{"compound": "2H-tin(IV) sulfide", "system": "2D form, 5-layer-thick film", "method": "HSE06@PBE", "E_vac − E_VBM [eV]": 7.3, "measured": "SnS2 (P-3m1): ionisation energy = 6.44 eV (single crystal, 300 K, slight surface contamination, possible band bending, XPS)"}
{"compound": "Cs4RbCuSb2", "space_group": "R-3m", "system": "(10-10) surface, 9.1 Å film", "method": "HSE", "E_vac − E_VBM [eV]": 1.5}
{"compound": "LaPtAs", "space_group": "I41md", "system": "(110)-oriented surface, thickness t = 5.9 Å", "method": "TM", "E_vac − E_VBM [eV]": 3.6}
{"compound": "Sr2HgAsSb", "space_group": "Cmc21", "system": "(100)-oriented surface, thickness t = 6.9 Å", "method": "r²SCAN+D3(BJ)", "E_vac − E_VBM [eV]": 4.0}
{"compound": "CuAsF5", "space_group": "C2/c", "system": "2D form, 2-layer-thick film", "method": "HSEsol", "remark": "not the ground state", "E_vac − E_VBM [eV]": 9.5}
{"compound": "Cu3InSe4", "space_group": "I-42m", "system": "(100)-oriented surface, thickness t = 5.6 Å", "method": "GGA-PBEsol", "E_vac − E_VBM [eV]": 4.8}
{"compound": "HgAsP", "space_group": "R3m", "system": "(11-20)-oriented surface, thickness t = 8.7 Å", "method": "optB88-vdW", "E_vac − E_VBM [eV]": 4.8}
{"compound": "Ca6SeTe5", "space_group": "C2/m", "system": "(010) surface, 13.2 Å film", "method": "HISS", "E_vac − E_VBM [eV]": 5.1}
{"compound": "CaTlTeI", "space_group": "R3m", "system": "2D form, number of layers: 1", "method": "rVV10", "remark": "doubtful", "E_vac − E_VBM [eV]": 6.0}
{"compound": "Gd2SCl4", "space_group": "C2/c", "system": "(001)-oriented surface, thickness t = 3.4 Å", "method": "GGA-PBEsol", "E_vac − E_VBM [eV]": 5.9}
{"compound": "CdGa2HfO6", "space_group": "P-3m1", "system": "(10-10) surface, 11.9 Å film", "method": "r²SCAN", "E_vac − E_VBM [eV]": 5.8}
{"compound": "indium sulphide (In2S3)", "space_group": "P21/m", "system": "(100)-oriented surface, thickness t = 12.4 Å", "method": "r²SCAN", "E_vac − E_VBM [eV]": 7.1}